{"formula": "Nb3As3IBr2", "sg": "Cm", "xc": "PBE", "remark": "doubtful: the cell and its end members may not have kept one structure", "mixing enthalpy with respect to Cm NbAsI and Cm NbAsBr [meV atom⁻¹]": 29.17}